{"formula": "clean CoSi2(111) with the surface stacking sequence Si/Co/Si", "case": "C atom (bonded to 3 H and C; one of 3 alike) of intact adsorbed tBuNH2, at a coverage of 0.91/nm²", "xc": "r²SCAN ΔSCF on r²SCAN+rVV10 geometries", "remark": "not checked against measurements; the hole is probably overscreened in this small cell", "core-level C 1s binding-energy shift (relative to C bonded to 3 H and C in gaseous tBuNH2, after adding the adsorbate-free surface's work function) [eV]": -0.06, "final-state (screening) part of the C 1s shift (relative to C bonded to 3 H and C in gaseous tBuNH2, after adding the adsorbate-free surface's work function) [eV]": -1.75}
{"formula": "dried amorphous SiO2 substrate with exposed, strained silicon sites and 1.4 × 10¹⁴ free OH groups per cm²", "case": "C atom (bonded to 3 H and Si; one of 3 alike) of intact adsorbed SiHMe3, at a coverage of 0.69/nm²", "xc": "HSE06 ΔSCF on r²SCAN+rVV10 geometries", "remark": "not checked against measurements; one small patch, and a learned potential made the glass; the surface is metastable, as it has a lower form; at best metastable, as a reacted form is lower", "core-level C 1s binding-energy shift (relative to C bonded to 3 H and Si in gaseous SiHMe3) [eV]": 0.58}